DFT results

ordered W0.5Mo0.5Te0.5Se1.5, two-dimensional crystal
functional: DFT (PBE)
ionization energy: 4.98 eV

CuTe2Br [P21/c], (010) surface plane, film thickness 12.0 Å
functional: BLYP+D3(BJ)
ionization energy: 5.19 eV

Si (silicon) [Ia-3], (110) surface plane, slab thickness 14.1 Å, H-passivated
functional: RPBE
ionization energy: 4.24 eV

WSSe [R3m], two-dimensional crystal, 2L
functional: DFT (r2SCAN)
remark: doubtful
ionization energy: 4.44 eV

ZrSiC2 [R3m], (11-20) surface plane, film thickness 9.9 Å
functional: LAK
ionization energy: 3.77 eV

Y2O3 (yttria) [R-3c], (0001) surface plane, film thickness 7.5 Å
functional: DFT (PBEsol)
ionization energy: 4.27 eV

galena (lead(II) sulfide) [Fm-3m], (001) surface plane, film thickness 11.8 Å
functional: vdW-DF-C09
ionization energy: 4.58 eV
experimental value: PbS (Fm-3m): ionisation energy 5 eV (photoemission threshold)

LiNbO3-type lithium tantalate, (11-20) surface plane, film thickness 7.8 Å
functional: DFT (PBE)
ionization energy: 7.02 eV

ordered Ge0.25Si0.75 [R3m], (11-20) surface plane, slab thickness 3.9 Å, H-passivated
functional: HSE06@PBE
ionization energy: 5.49 eV

β-Ga2O3 [C2/m], (110) surface, 6.0 Å film
functional: PBE+D3(BJ)
ionization energy: 7.16 eV

AlBN2 [P3m1], (11-20) surface, 4.3 Å film
functional: HSE06@PBE
ionization energy: 5.84 eV

CuPt-ordered In2PAs [R3m], (11-20) surface, 8.5 Å film
functional: PBE+D3(BJ)
ionization energy: 5.00 eV

CdSn2Te3 [P-3m1], (10-10) surface plane, film thickness 3.9 Å
functional: WC
ionization energy: 4.48 eV

ScSb3Se2Te4, sheet
functional: DFT (PBE)
remark: doubtful
ionization energy: 4.84 eV

CdZn4SSe4 [Imm2], (100) surface, 4.1 Å film
functional: PBE+D3
ionization energy: 5.98 eV

Zn5S3Te2 [C2], (100) surface, 13.4 Å film
functional: DFT (r2SCAN)
ionization energy: 5.67 eV

thortveitite-type magnesium pyroarsenate [C2/m], (110) surface plane, film thickness 15.3 Å
functional: revTPSS
remark: doubtful: the cells may differ in a second way, such as a distortion that only some of them made, so their differences needn't come from the stated change
ionization energy: 7.66 eV

zinc-blende boron phosphide [F-43m], (110) surface plane, film thickness 6.4 Å
functional: DFT (r2SCAN)
ionization energy: 5.97 eV

PbSe (lead selenide) [Cmcm], two-dimensional crystal, number of layers: 1
functional: DFT (LDA)
ionization energy: 4.58 eV

ordered BiSbSe0.5Te2.5, two-dimensional crystal
functional: r2SCAN+D3(BJ)
remark: doubtful
ionization energy: 5.33 eV

HfO2 (hafnia) [Pca21], (100) surface plane, film thickness 5.2 Å
functional: DFT (PBE)
ionization energy: 7.17 eV

α-PbO2-type germania, (010) surface plane, film thickness 8.1 Å
functional: WC
ionization energy: 7.64 eV

Ti2N2O [Cmc21], (010) surface plane, film thickness 12.0 Å
functional: WC
ionization energy: 4.42 eV

ordered AlAs0.5Sb0.5 [R3m], (11-20) surface plane, film thickness 10.5 Å
functional: PBEsol+D3(BJ)
ionization energy: 5.02 eV

alpha-quartz silica, (0001) surface plane, film thickness 9.2 Å
functional: hybrid DFT (HSE06)
ionization energy: 9.62 eV
experimental value: SiO2 (amorphous): ionisation energy 9.4 eV

AlN [F-43m], (110) surface, 6.2 Å film
functional: DFT (PBEsol)
ionization energy: 5.81 eV
experimental value: AlN (P63mc): ionisation energy 9.5 eV (air-exposed epitaxial film, unchanged after sputter and anneal, synchrotron ARUPS)

brookite TiO2 [Pbca], (010) surface, 4.6 Å film
functional: PBE+U
ionization energy: 8.02 eV
experimental value: TiO2 (anatase, I41/amd): ionisation energy 7.3 eV (valence band maximum relative to vacuum)

Pb2SnSeTe2 [Imm2], (100) surface, 4.4 Å film
functional: hybrid DFT (HSE06)
ionization energy: 4.73 eV

β-zinc pyrovanadate, (110) surface plane, film thickness 10.1 Å
functional: hybrid DFT (HSE06)
ionization energy: 8.68 eV

HfPtS4 [P2/m], sheet, 1 layer
functional: HSE06@PBE
remark: doubtful: the cell's symmetry or starting geometry may have kept it from a lower structure
ionization energy: 6.48 eV

CdSe (cadmium selenide), thin film exposing the (10-10) face, roughly 11 Å in thickness, outermost Se sites occupied by Te
functional: DFT (PBEsol)
ionization energy: 5.01 eV

Tl2As2TiS6 [P-3], (10-10) surface plane, film thickness 5.7 Å
functional: DFT (PBE)
ionization energy: 4.87 eV